{"compound": "Hf3Rh4Si4", "space_group": "Immm, no. 71", "method": "r²SCAN", "total magnetic moment per atom [μ_B/atom]": 0.00}
{"compound": "Tm6C3Te2", "space_group": "C2/m, no. 12", "method": "r2SCAN+rVV10", "remark": "4f moments left out; the magnetic order is undecided", "total magnetic moment per atom [μ_B/atom]": 0.10}
{"compound": "Zr5Si4", "space_group": "P41212", "method": "r²SCAN", "total magnetic moment per atom [μ_B/atom]": 0.00}
{"compound": "Mn3Cu", "space_group": "P4/nmm, no. 129", "method": "r²SCAN", "total magnetic moment per atom [μ_B/atom]": 0.00}
{"compound": "Cr2WO6", "space_group": "P-31m, no. 162", "method": "r²SCAN", "total magnetic moment per atom [μ_B/atom]": 0.00}
{"compound": "AlGe2Se", "space_group": "P-3m1, no. 164", "method": "r2SCAN+rVV10", "total magnetic moment per atom [μ_B/atom]": 0.00}
{"compound": "K2Ba10Si4O18(O2)", "space_group": "P4/m, no. 83", "method": "r²SCAN", "total magnetic moment per atom [μ_B/atom]": 0.00}
{"compound": "Al2CS", "space_group": "Pna21, no. 33", "method": "r²SCAN", "total magnetic moment per atom [μ_B/atom]": 0.00}
{"compound": "Mn4SiB4", "space_group": "Immm, no. 71", "method": "r²SCAN", "remark": "the magnetic order is undecided", "total magnetic moment per atom [μ_B/atom]": 0.00}
{"compound": "Ra2Hf6N9", "space_group": "P-31m", "method": "r²SCAN", "total magnetic moment per atom [μ_B/atom]": 0.00}
{"compound": "Ta27Fe24Si", "space_group": "R-3m", "method": "r²SCAN", "total magnetic moment per atom [μ_B/atom]": 0.00}
{"compound": "Cs2MgGeTe2Se2", "space_group": "C2/c, no. 15", "method": "HSE06+D3", "total magnetic moment per atom [μ_B/atom]": 0.00}
{"compound": "CuMg15O16", "space_group": "I4/mmm, no. 139", "method": "r2SCAN+U", "remark": "the magnetic order is undecided", "total magnetic moment per atom [μ_B/atom]": 0.03}
{"compound": "Y3Ni2Si2I", "space_group": "P63/mmc", "method": "r²SCAN", "total magnetic moment per atom [μ_B/atom]": 0.00}
{"compound": "Co2Sc2O7", "space_group": "Fd-3m, no. 227", "method": "r²SCAN", "remark": "the magnetic order is undecided", "total magnetic moment per atom [μ_B/atom]": 0.00}
{"compound": "Zn18InZr20N40", "space_group": "P1, no. 1", "method": "r²SCAN", "total magnetic moment per atom [μ_B/atom]": 0.00}
{"compound": "Y23ScFeSi7", "space_group": "P1", "method": "r²SCAN", "total magnetic moment per atom [μ_B/atom]": 0.25}
{"compound": "BaSrSc8Os6Sb2", "space_group": "P4mm", "method": "r²SCAN", "total magnetic moment per atom [μ_B/atom]": 0.00}
{"compound": "LiMg2Hf2TaN6", "space_group": "Fddd, no. 70", "method": "r²SCAN", "total magnetic moment per atom [μ_B/atom]": 0.00}
{"compound": "CsRbSc6Hf8N16", "space_group": "P2/m, no. 10", "method": "r²SCAN", "total magnetic moment per atom [μ_B/atom]": 0.00}
{"compound": "massicot (PbO)", "method": "vdW-DF3-opt2", "total magnetic moment per atom [μ_B/atom]": 0.00}
{"compound": "Sr16UTa6TcO24N8", "space_group": "P2, no. 3", "method": "r²SCAN", "total magnetic moment per atom [μ_B/atom]": 0.00}
{"compound": "TaNbC", "space_group": "P-3m1, no. 164", "method": "r²SCAN", "total magnetic moment per atom [μ_B/atom]": 0.00}
{"compound": "La3Ga2Se7", "space_group": "P21, no. 4", "method": "r2SCAN+rVV10", "total magnetic moment per atom [μ_B/atom]": 0.00}